Computed values

Task: estimate the DFT (PBEsol) result for Zn_In (site 2 of 5) in Sr₂MgIn₇ [P4̄m2] (1 out of 28).
Answer: substitution energy 0.03 eV

Q: What does HSE06 hybrid DFT give for Hg_Zn (next to 1 Rh, 9 Ti and 4 Zn) in Ti₃RhZn₂ [P4mm] (1 out of 8)?
A: The substitution energy is 0.33 eV.

Task: estimate the PET-OMat-S (machine-learned potential) result for Sb_Te in CsRbHgTe [F4̄3m] (1 out of 8).
Answer: substitution energy 2.09 eV

Q: What does r²SCAN+D3(BJ)-ATM give for Y_Ru in pyrite-type RuO₂ (1 out of 8)?
A: The substitution energy is -5.31 eV.

Task: estimate the mBEEF result for F_O (5-fold site) in Rb₃FeO₃ [C2/m] (1 out of 12) (remark: doubtful: it includes the strain energy of another functional's geometry).
Answer: substitution energy -1.01 eV

Q: What does HSE06 hybrid DFT give for Zn_Al (next to 8 Al and 4 Nb) in Ti₂NbAl₅ [I4/mmm] (1 out of 25) (remark: doubtful: it includes the strain energy of another functional's geometry)?
A: The substitution energy is 0.09 eV.

Q: What does r2SCAN meta-GGA give for Ba substituting for Sr in Sr2Zn7Al [C222] (1 in 6)?
A: The substitution energy is 0.28 eV.

Task: estimate the r²SCAN+rVV10 result for P_As in Na₃AlAs₂ [Ibam] (1 out of 16) (remark: doubtful: it includes the strain energy of another functional's geometry).
Answer: substitution energy 0.02 eV

Q: What does r²SCAN+D3(BJ) give for Cl substituting for Se (site 1 of 4) in TaWS2Se2 [Pm] (1 in 8)?
A: The substitution energy is 0.38 eV.

Q: What does r2SCAN meta-GGA give for N_Ge in Ba₄GeTeI₂ [P2/m] (1 out of 4)?
A: The substitution energy is 0.68 eV.

Q: What does r2SCAN meta-GGA give for Ag_Zn (site 1 of 4) in Hg₃Zn₄Te₇ [Cm] (1 out of 12)?
A: The substitution energy is 1.16 eV.

Q: What does r2SCAN meta-GGA give for Ge substituting for Co in MnCo2Sn [Fm-3m] (1 in 16)?
A: The substitution energy is 1.38 eV.

Q: What does DFT (PBEsol) give for Sn_Sb in Sc₂SbSe [Pnma] (1 out of 8)?
A: The substitution energy is 0.72 eV.

Q: What does r²SCAN+D3(BJ) give for Ti_As in enargite (Cu₃AsS₄) (1 out of 4)?
A: The substitution energy is -3.66 eV.

Task: estimate the MACE-MPA-0 (machine-learned potential) result for Ca_Ba in Ba₂SrAu [P4/mmm] (1 out of 16).
Answer: substitution energy 0.07 eV

Task: estimate the PET-OMat-S (machine-learned potential) result for Ge_As in CrAs₂ [Pnn2] (1 out of 24) (remark: doubtful).
Answer: substitution energy 0.53 eV

Task: estimate the DFT (PBEsol) result for Bi substituting for Se (site 2 of 4) in Zn7S3Se4 [R3m] (1 in 12).
Answer: substitution energy 3.00 eV

Task: estimate the r2SCAN meta-GGA result for Mn substituting for Mo in TiMoCoAl [F-43m] (1 in 8).
Answer: substitution energy -0.82 eV

Task: estimate the DFT (PBEsol) result for Ga substituting for Pt in PtPdCuSn [I-4m2] (1 in 8).
Answer: substitution energy 1.16 eV

Q: What does HSE06 hybrid DFT give for As_N (next to 2 Mg and 4 Zr) in MgZr₃N₄ [I4/mmm] (1 out of 20)?
A: The substitution energy is 4.32 eV.

Task: estimate the HSE06 hybrid DFT result for Cr_Mg in akimotoite (MgSiO₃) (1 out of 8) (remark: doubtful: it includes the strain energy of another functional's geometry).
Answer: substitution energy 2.70 eV

Q: What does r2SCAN meta-GGA give for Sc_In in rock-salt InAs (1 out of 16) (remark: doubtful)?
A: The substitution energy is -2.25 eV.

Task: estimate the r2SCAN meta-GGA result for Ga_Al in ScNiAl [P31m] (1 out of 9) (remark: doubtful: the cell's symmetry or starting geometry may have kept it from a lower structure).
Answer: substitution energy -0.10 eV

Task: estimate the DFT-LDA result for Cu_Zn in Ca₃Ni₂Zn₂Sb₄ [P3̄m1] (1 out of 6) (remark: doubtful: it includes the strain energy of another functional's geometry).
Answer: substitution energy 0.10 eV